Computed values

Compound & Space group & System & Theory & Remark & Result & expt. \\
\hline
hexagonal Co$_{2}$NiCu & P-6m2 & - & r2SCAN & - & net magnetic moment μ 1.08 μB per atom & - \\
monoclinic ordered Zr$_{0.5}$Ti$_{0.5}$Ge$_{2}$O$_{6}$ & C2 & [001], [010] shear strain component = +3.6% & PBE & doubtful & electron effective mass m* 1.72 m_e & - \\
HfZr3S8 & C2/m & - & PBEsol & - & near-Fermi-level density of states (DOS, window half-width ≈ 0.4 eV) 0.242 states/eV per atom & - \\
cubic ScB$_{3}$N$_{4}$ & P-43m & in the unit cell of AlB$_{3}$N$_{4}$ & GW (G0W0@PBE) & - & calculated band gap 3.91 eV & - \\
rhombohedral Sc$_{2}$ZnO$_{4}$ & R3m & - & PBEsol & - & ΔE$_{f}$ -2.93 eV per atom & - \\
trigonal ordered Sn$_{0.5}$Si$_{0.5}$P & P3m1 & - & PBE & - & calculated density 3.078 g/cm^3; mean nearest-neighbour distance 2.354 Å; cell parameter a 3.712 Å; lattice parameter c 9.439 Å; mean distance d$_{avg}$ of the 4 nearest atoms from the Sn site 2.857 Å & - \\
brannerite CdV$_{2}$O$_{6}$ & - & - & r2SCAN+rVV10 & - & calculated band gap 2.44 eV & - \\
Pt4SiGe3 & Pm & - & PW91 & - & calculated band gap 0.00 eV & - \\
trigonal ordered In$_{0.25}$Ga$_{0.75}$Se$_{0.5}$S$_{0.5}$ & P3m1 & at a pressure of 1 GPa & optB86b-vdW & - & orientationally averaged effective hole mass (harmonic average) 0.259 m_e & - \\
tetragonal Fe$_{2}$CoMn & P4/mmm & - & PBEsol & without LO-TO splitting & highest optical phonon frequency at Γ 285 cm^-1 & - \\
VCoSi & F-43m & - & PBE & - & electron effective mass m* 0.36 m_e & - \\
monoclinic PtPdAuCd & P2/m & - & PBEsol & - & ΔE$_{f}$ -0.19 eV per atom & - \\
tetragonal ordered NaTa$_{0.5}$Nb$_{0.5}$O$_{3}$ & P4/mmm & - & MACE-MPA-0 (machine-learned potential) & without LO-TO splitting & highest optical phonon frequency at Γ 883 cm^-1 & - \\
tetragonal Sr$_{2}$ZrRuO$_{6}$ & I4/m & [100] axis strained uniaxially by +1.5% & PBE & - & lattice parameter c 8.145 Å; calculated density 5.768 g/cm^3; mean nearest-neighbour distance 2.137 Å; shortest Zr–neighbor distance in the first coordination shell 2.076 Å; d$_{max}$ from Zr to its first coordination shell 2.095 Å; avg. transverse strain ε$_{T}$ -0.421 % & - \\
BaAlSiH & P3m1 & +0.5% biaxial strain in the (0001) plane & LDA (VWN) & - & electron effective mass m* 0.28 m_e & - \\
cubic LaLu$_{3}$S$_{4}$ & Pm-3m & - & PBE & without LO-TO splitting & highest optical phonon frequency at Γ 343 cm^-1 & - \\
orthorhombic Be$_{2}$ZnF$_{6}$ & C222 & biaxial ε$_{∥}$ = +2.4%, (001) plane & HSE06@PBE & - & calculated band gap 8.39 eV & - \\
trigonal SnSSe & P-3m1 & biaxial ε$_{∥}$ = +0.5%, (0001) plane & r2SCAN+rVV10 & doubtful & orientationally averaged effective hole mass (harmonic average) 0.585 m_e & - \\
trigonal MoTaSe$_{2}$Te$_{2}$ & P3m1 & - & r2SCAN+D3(BJ) & - & ΔE$_{f}$ -0.56 eV per atom & - \\
ReCoPb$_{2}$O$_{6}$ & I4/m & - & PBE & - & net magnetic moment μ 0.21 μB per atom & - \\
CdSnO2 & P4mm & at 1.5 GPa & r2SCAN+rVV10 & - & dilatation ΔV/V -3.682 % & - \\
Li3SbAs2Cl2 & Fmm2 & at 3 GPa & PBE+D3(BJ) & doubtful & near-Fermi-level density of states (DOS, window half-width ≈ 0.2 eV) 0.147 states/eV per atom & - \\
monoclinic ordered Sn$_{0.875}$Ge$_{0.125}$O & Cm & - & LDA & doubtful: it relaxed to a cell whose proportions differ from the given one's by over 8% & mean atomic volume 16.1 A^3/atom & - \\
tetragonal BiOCl & P4/nmm & +1.5% uniaxial strain along [110] & LDA & - & calculated band gap 2.45 eV & unstrained BiOCl (P4/nmm): band gap = 3.2 eV (indirect) \\